First-principles data

ωB97M-V//r2SCAN+rVV10 run on otherwise H-passivated Si(001)-2×1 surface, reaction Si2H5* → SiH* + SiH4(g) (elimination from an adsorbed fragment; the group's SiH3 leaves with one of its own H atoms) at the two atoms of one dimer (Si-Si2H5 and Si-H), 2.36 nm² supercell (remark: not checked against measurements) finished: forward reaction barrier, E_a,fwd = 1.74 eV, reverse barrier height with respect to the products in their adsorbed state = 0.05 eV, max(E_j − E_i) over all states i and later states j of the reaction path, including the desorbed state = 2.01 eV
r2SCAN+rVV10 run on beta-Si3N4 (0001) with 6.0 OH and 6.0 NH groups per nm², reaction O-H* + MoO2Br2 → O-MoO2Br* + HBr, surface cell area 1.50 nm² (remark: the slab has a lower form) finished: bond distance of the new Mo-O bond in the final state = 1.83 Å